With r2SCAN, we obtain for HfSe2 [Pca21] a V/N of 22.8 A^3/atom.
With PBEsol, we obtain for Y2IrNi(010) surface [Amm2, no. 38] (5.8 Å thick) a density of states N(E) averaged over approximately E_F ± 0.2 eV of 0.920 states/eV per atom.
With PET-OMat-S (machine-learned potential), we obtain for Nb5Mo4Co [P4/mmm, no. 123] a VRH shear modulus G of 58.24 GPa, a VRH Young's modulus of 159.6 GPa, a C11 of 321.7 GPa, a C12 of 149.6 GPa, a C13 of 140.8 GPa and a C33 of 333.8 GPa.
With r2SCAN+D3(BJ), we obtain for Ti_Ga (site 2 of 2) in CaGa4O7 [C2/c, no. 15] (1 of 8 replaced) (remark: doubtful: it includes the strain energy of another functional's geometry) a substitution energy of -1.73 eV.
With PET-MAD-S 1.6 (machine-learned potential), we obtain for Hf2TiN [Immm, no. 71] (remark: without LO-TO splitting) a highest optical phonon frequency at Γ of 634 cm⁻¹.
With r2SCAN, we obtain for the (11-20) surface of Cr2RhN [R3m] (6.7 Å film) an electron work function of 4.02 eV.
With PBEsol, we obtain for Ga_Ge (site 2 of 2) in Mo12PtGe3 [Pmmm, no. 47] (1 of 6 replaced) a substitution energy of 0.03 eV.
With HSE06, we obtain for Si_As in SrIr2As2 [I4/mmm, no. 139] (1 of 10 replaced) a substitution energy of -0.52 eV.
Calculations on RuCo [R-3m] with r2SCAN yield a unit-cell parameter a of 2.629 angstrom and a c of 50.51 angstrom.
With r2SCAN, we obtain for Pt3SeTe5(10-10) surface [P31m, no. 157] (18.1 Å thick) an electron work function of 4.92 eV.
Calculations on Li substituting for Mg (14-fold site) in BaMg6Sn2 [P4/mmm] (1 in 24) with MS1 yield a density of states N(E) averaged over approximately E_F ± 0.4 eV of 0.329 states/eV per atom.
With HSE06, we obtain for K2CdSn [Cmcm, no. 63] a computed largest E_g near the Fermi energy of 0.303 eV and a computed HOMO-LUMO energy gap ΔE_HL of 0.303 eV.
Calculations on Sn_Ga in Sc4Rh2PtGa [R-3m, no. 166] (1 of 4 replaced) with r2SCAN+SOC yield a density of states N(E) averaged over approximately E_F ± 0.4 eV of 0.508 states/eV per atom.
With r2SCAN, we obtain for the (10-10) surface of Ru3CuAl2 [P-3m1] (7.3 Å film) a surface formation energy of 2.26 J/m2.
With PBEsol, we obtain for Y6Cu2ZnAg3 [I4mm, no. 107] (remark: doubtful: the k-mesh, or the interpolation on it, may be too coarse) a ΔH_mix relative to Y3CuZn2 (P4/mmm) and Y3CuAg2 (P4/mmm) of 1.808 meV atom⁻¹.
With PBEsol, we obtain for F_B in B27-TiB (1 of 16 replaced) a density of states N(E) averaged over approximately E_F ± 0.4 eV of 0.531 states/eV per atom.